{"formula": "FeCr2S4", "sg": "C2/m", "case": "(001) surface, 10.2 Å thick", "xc": "HSEsol", "net magnetic moment μ [Bohr magnetons per atom]": 1.0}
{"formula": "Mn3Al2B2", "sg": "Cmmm", "case": "(100) surface, 4.3 Å thick", "xc": "PBEsol", "remark": "doubtful", "net magnetic moment μ [Bohr magnetons per atom]": 1.0}
{"formula": "BaNiO2", "sg": "P3121", "xc": "r²SCAN+rVV10", "net magnetic moment μ [Bohr magnetons per atom]": 0.5}
{"formula": "Fe7GaAl4", "sg": "P-3m1", "case": "(10-10) surface, 10.5 Å thick", "xc": "HSE06", "net magnetic moment μ [Bohr magnetons per atom]": 1.5}